Computed values

We ran r²SCAN on Sr2BN2Br in R-3m and found that its electron mass (in the ab plane) is 0.38 m_e and its electron mass (along c) is 0.46 m_e. When MgCu6O8 in Fm-3m is calculated with r²SCAN, the states at the Fermi level per eV per atom of its element (Cu 3d) is 0.17 and the states at the Fermi level per eV per atom of its element (O 2p) is 0.16. When U2SrCs2O7 in I4/mmm is calculated with r2SCAN+U, the calculated band gap is 2.44 eV. When GaCoLa3 in C2/m is calculated with r²SCAN, the permittivity at 633 nm (ε1) is -0.88 and the permittivity at 633 nm (ε2) is 23. When Y3Zn4Sn2 in C2/m is calculated with r²SCAN, the absorption of a small sphere in water (400 to 700 nm) is 15 μm²/μm³ and the absorption of a small sphere in water (700 to 1350 nm) is 5.2 μm²/μm³. When CoZnI4 in I4_1/a is calculated with r2SCAN+U+rVV10, the electrons per atom (filled shells, Zn 3d) is 10, the band centre from the valence band top (filled shells, Zn 3d) is -6.44 eV, the electrons per atom (filled shells, Co 3d) is 7.3, the band centre from the valence band top (filled shells, Co 3d) is -4.00 eV, the electrons per atom (filled shells, I 5p) is 5.5 and the band centre from the valence band top (filled shells, I 5p) is -1.85 eV. We ran r2SCAN+U shifted to the HSE06 gap on MoSr4O6 in C2/c and found that its refractive index at long wavelengths is 2.05, its electronic permittivity is 4.19, its refractive index at 589 nm is 2.05, its birefringence at long wavelengths is 0.080, its birefringence at 589 nm is 0.201 and its onset of direct absorption at 1 per μm is 1.83 eV. We ran r²SCAN on Pd9NiMg2 in P4/mmm and found that its volume is 14.8 Å³ per atom. We ran r²SCAN on Pd2Rh4Zr2B in I4/mmm and found that its resistivity times mean free path along worst axis is 26.4 ×10⁻¹⁶ Ω m². We ran r²SCAN on Nb4BTe5 in C2/m and found that its wavelength (dip in reflectance) is 600 nm and its reflectance (dip in reflectance) is 41 %. We ran r2SCAN+rVV10 on IrTi3Se8 in R-3m and found that its plasma frequency is 2.70 eV, its rms Fermi velocity is 4.30 ×10⁵ m/s, its resistivity times mean free path is 29.5 ×10⁻¹⁶ Ω m², its lowest plasma frequency is 0.23 eV, its highest plasma frequency is 3.30 eV and its resistivity times mean free path along best axis is 19.7 ×10⁻¹⁶ Ω m². We ran r²SCAN on CuFe2Rh3S8 in R3m and found that its electrons per atom (filled shells, Cu 3d) is 9.6, its band centre from the valence band top (filled shells, Cu 3d) is -2.50 eV, its electrons per atom (filled shells, Fe 3d) is 6.2, its band centre from the valence band top (filled shells, Fe 3d) is -3.94 eV, its electrons per atom (filled shells, Rh 4d) is 7.8 and its band centre from the valence band top (filled shells, Rh 4d) is -2.95 eV. When C9H12N2O4 in P2_1 is calculated with r2SCAN with spin–orbit coupling, the r2SCAN gap with the coupling is 2.96 eV. When half-Heusler NiMnAs is calculated with r²SCAN, the states at the Fermi level is 0.29 per eV per atom. We ran r²SCAN on MoCoP2 in P63/mmc and found that its elastic constant (C11) is 353 GPa, its elastic constant (C12) is 142 GPa, its elastic constant (C13) is 142 GPa, its elastic constant (C33) is 430 GPa and its elastic constant (C44) is 158 GPa. We ran r2SCAN shifted to the HSE06 gap on antiferrodistortive TiSrO3 and found that its refractive index at long wavelengths is 2.23, its electronic permittivity is 4.97, its refractive index at 589 nm is 2.32, its birefringence at long wavelengths is 0.001, its birefringence at 589 nm is 0.001 and its Abbe number is 18. When TiSrO3 (Pm-3m) is measured, the refractive index is 2.3853 (at 640 nm). When TiSrO3 (perovskite, Pm-3m) is measured, the electronic permittivity is 5.2. When TiSrO3 (phase not stated) is measured, the size of the birefringence is 0.001 (single crystal, 99% 18O-substituted, ferroelectric, approximate low-temperature maximum, zero field, rotating analyzer).